KBaPdAs (Pnma)
functional: HSE
computed smallest direct gap: 0.76 eV

In4GaP5 (I-4)
functional: HSE
computed smallest direct gap: 1.57 eV
observed: Ga0.2In0.8P (alloy, F-43m): band gap 1.54 eV (single crystal, 300 K, direct, absorption)